{"formula": "GaAlB2N4", "sg": "P3m1", "xc": "revPBE", "electron effective mass [m_e]": 0.73}
{"formula": "fluorite TiO2", "sg": "Fm-3m", "xc": "MS2", "electron effective mass [m_e]": 0.85, "experiment": "TiO2 (anatase, I41/amd): electron mass = 1 m_e (single crystal)"}
{"formula": "NbInCS", "sg": "No. 160", "xc": "PBEsol", "electron effective mass [m_e]": 0.57}
{"formula": "GeSi2N4", "sg": "No. 6", "case": "+1.5% biaxial strain parallel to (100)", "xc": "PBEsol", "electron effective mass [m_e]": 0.38}
{"formula": "Al7Te10", "sg": "R32", "case": "-1% biaxial strain in the (10-10) plane", "xc": "PBEsol", "remark": "doubtful: the k-points may have missed a band edge, or a crossing of bands", "electron effective mass [m_e]": 0.70}
{"formula": "SrGeCO", "sg": "No. 156", "xc": "SCAN", "electron effective mass [m_e]": 0.15}
{"formula": "Hg3Mg3BeSe7", "sg": "No. 160", "case": "fixed BeMg3Hg3S7 cell", "xc": "PBEsol+D3(BJ)", "electron effective mass [m_e]": 0.09}
{"formula": "ZnCdSSe", "sg": "No. 156", "xc": "PBEsol+D3", "electron effective mass [m_e]": 0.10}